DFT results

When Mg2PN3 in Cmc2_1 (+1% uniaxial strain along [001], other dimensions held) is calculated with r²SCAN+D3(BJ), the energy difference ΔE with respect to the unstrained lattice is 0.703 meV per atom and the uniaxial stress σ (positive in tension) is 2.100 GPa.
When CsGaSe2 in C2/c is calculated with r²SCAN+D4, the static dielectric constant is 7.8.
We ran MACE-MPA-0 (machine-learned potential) on La3In2Ge in P-3m1 (remark: without LO-TO splitting) and found that its highest-frequency Γ mode without LO–TO splitting is 136 cm⁻¹.
We ran r2SCAN on Zr2C in P-31m (remark: without LO-TO splitting) and found that its highest-frequency Γ mode without LO–TO splitting is 531 cm⁻¹.